Task: estimate the r2SCAN+rVV10 result for TaTe4 (P4/mcc) (remark: doubtful: it includes the strain energy of another functional's geometry).
Answer: formation energy from the elements -0.27 eV/atom

Task: estimate the LDA result for a Bi_Nb center in trigonal niobium sulfide (NbS) (P-3m1) (site fraction 1/18) (remark: doubtful: it includes the strain energy of another functional's geometry).
Answer: substitution energy E_sub 4.95 eV

Task: estimate the r2SCAN+rVV10 result for a neutral V_Hg center (site 3 of 4) in triclinic Mg2Hg4Se3Te3 (P1) (supercell size: 36 atoms, reference: pure elements) (remark: doubtful).
Answer: formation enthalpy 1.75 eV

Q: What does r2SCAN+SOC give for a (110)-oriented monoclinic MoPAs surface (C2/m) (thickness t = 5.9 Å) (remark: doubtful: it includes the strain energy of another functional's geometry)?
A: The surface energy per unit area is 1.29 J m-2.

Q: What does MACE-MPA-0 (machine-learned potential) give for tetragonal Pb4STe2Se (I4/mmm)?
A: The frequency of the highest optical mode at Γ in the computed cell is 199.7 cm⁻¹.

Task: estimate the optPBE-vdW result for a Co_Hg center in cinnabar-type HgO (16.7% Co-doped).
Answer: M_tot per cell 3.045 μ_B and maximum site-projected spin moment 2.541 μ_B

Q: What does HSE06 give for an As_S center (site 5 of 6) in monoclinic Zn4S3Te (Cm) (site fraction 1/12) (remark: doubtful: it includes the strain energy of another functional's geometry)?
A: The substitution energy E_sub is 2.21 eV.

Q: What does HSE12 give for an In_Ga center (9-fold site) in hexagonal intermetallic SrAu6Ga4 (P-6m2) (site fraction 1/12)?
A: The density of electronic states g(E) within roughly 0.4 eV on either side of the Fermi level is 0.279 states/eV per atom.

Task: estimate the WC result for a neutral V_In center (next to 3 P and 1 Sb) in trigonal In4P2AsSb (P3m1) (supercell size: 32 atoms, reference: pure elements) (remark: doubtful: it includes the strain energy of another functional's geometry).
Answer: formation enthalpy 3.03 eV

Q: What does r²SCAN give for a Bi_Ge center (site 8 of 8) in triclinic SnSiGe2 (P1) (site fraction 1/16)?
A: The unit-cell edge length a is 4.162 angstrom, the length of lattice vector b is 7.267 angstrom, the c is 13.66 angstrom, the mean distance between the dopant and its 4 nearest neighbours is 2.806 angstrom and the relative variation of the volume per atom is 2.863 %.

Q: What does HSE12s give for a (110)-oriented tetragonal intermetallic Mg4ZrAg5 surface (P4/mmm) (thickness t = 8.9 Å) (remark: doubtful)?
A: The density of electronic states g(E) within roughly 0.2 eV on either side of the Fermi level is 0.528 states/eV per atom.

Task: estimate the PET-OMAD-S (machine-learned potential) result for tetragonal strontium calcium rhodium germanide (SrCaRh2Ge2) (P4mm).
Answer: formation energy from the elements -0.76 eV/atom

Task: estimate the PET-OMAD-S (machine-learned potential) result for chalcopyrite-ordered InGaAs2.
Answer: cell volume per atom 25.3 Å³ per atom

Q: What does HSE12 give for a (001) film of indium iodide (InI2) (~11 Å thick)?
A: The calculated band gap is 2.78 eV.

Q: What does MS-B86bl give for a (001)-oriented monoclinic intermetallic Mg2GaAl2 surface (P2/m) (thickness t = 13.8 Å)?
A: The work function Φ is 4.06 eV.

Task: estimate the HSEsol result for a neutral Cd-on-Te antisite (site 1 of 3) in CdHg6SeTe6 (Imm2) (28-atom cell).
Answer: calculated HOMO-LUMO energy gap ΔEHL 0.000 eV

Q: What does r2SCAN+SOC give for a Mg_Ag center in trigonal intermetallic AgZn7Ga4 (P-3m1) (site fraction 1/4)?
A: The substitution energy E_sub is -0.16 eV.

Q: What does HSE06 give for a (110)-oriented tetragonal intermetallic IrCo2Al surface (P4/mmm) (thickness t = 5.5 Å) (remark: doubtful)?
A: The density of electronic states g(E) within roughly 0.2 eV on either side of the Fermi level is 0.292 states/eV per atom and the DOS spin polarization near EF is 36.03 %.

Task: estimate the r²SCAN result for a neutral Si_Fe center (14-fold site) in orthorhombic Fe12B5Si (Immm) (supercell size: 36 atoms, reference: pure elements) (remark: doubtful: the cells may differ in a second way, such as a distortion that only some of them made, so their differences needn't come from the stated change).
Answer: formation enthalpy 1.05 eV

Task: estimate the LDA result for CaPdAl2Si (Fmm2).
Answer: calculated band gap 0.00 eV

Task: estimate the SevenNet-0 (machine-learned potential) result for a (001)-oriented orthorhombic intermetallic TiCoAl surface (Cmcm) (thickness t = 6.0 Å).
Answer: surface energy per unit area 1.93 J m-2

Task: estimate the rVV10 result for a neutral Se_S center in orthorhombic NbW3S2Se6 (Imm2) (supercell size: 24 atoms, reference: pure elements).
Answer: formation enthalpy 0.61 eV

Q: What does MGGAC give for 312 MAX phase Hf3C2Sn?
A: The density of electronic states g(E) within roughly 0.4 eV on either side of the Fermi level is 0.241 states/eV per atom.

Q: What does PET-OMat-S (machine-learned potential) give for an Y_La center (15-fold site) in orthorhombic lanthanum aluminum oxide (La3AlO) (Cmcm) (site fraction 1/18)?
A: The substitution energy E_sub is -0.11 eV.

Task: estimate the r²SCAN result for a Lu_Hf center (12-fold site) in a sheet of HfSTe (site fraction 1/12).
Answer: unit-cell edge length a 3.767 angstrom, length of lattice vector b 6.648 angstrom, thickness excluding van der Waals radii 3.825 angstrom, mean distance between the dopant and its 2 nearest neighbours 2.653 angstrom and relative variation of the area per atom 0.726 %

Q: What does MS2 give for Pd9Sn2Bi (P4/mmm)?
A: The density of electronic states g(E) within roughly 0.4 eV on either side of the Fermi level is 0.364 states/eV per atom.

Q: What does PET-OMat-S+D3(BJ) (machine-learned potential) give for a neutral V_Ca center in a sheet of CaPS3 (supercell size: 40 atoms, reference: pure elements)?
A: The formation enthalpy is 5.93 eV.

Task: estimate the r2SCAN+D3(BJ) result for a neutral V_Sn center (next to 2 S and 4 Se) in orthorhombic Sn2SSe3 (Pmn21) (supercell size: 24 atoms, reference: pure elements).
Answer: formation enthalpy 3.07 eV

Q: What does MACE-MPA-0 (machine-learned potential) give for a (100)-oriented surface of tetragonal silver arsenide (Ag8As) (I4/mmm) (thickness t = 4.3 Å)?
A: The surface energy per unit area is 0.83 J m-2.

Q: What does HISS give for a (110)-oriented surface of cubic rubidium potassium phosphide (RbK2P) (Fm-3m) (thickness t = 14.0 Å)?
A: The calculated band gap is 0.90 eV.

Task: estimate the PBEsol+DMFT result for tetragonal intermetallic Zr2Ni2Li (P4/mbm).
Answer: largest screened d-shell local moment in the paramagnetic phase 0.037 μ_B, largest instantaneous d-shell moment m_inst 1.038 μ_B and quasiparticle mass enhancement factor m*/mb 1.064

Q: What does r2SCAN+SOC give for SrLa5In6 (Immm)?
A: The density of electronic states g(E) within roughly 0.4 eV on either side of the Fermi level is 0.641 states/eV per atom.